Computed values

Calculations on IrTaSi2 in #26 with LDA yield a volume of 14 Å³/atom.
With rev-vdW-DF2, we obtain for TiWSe2Te2 in #187 (under biaxial strain of +1.5% in the (0001) plane) (remark: doubtful: the average over energy may be far from the value at the Fermi level itself, and can even change the other way) a density of states within about 0.2 eV of the Fermi level of 0.522 states/eV per atom.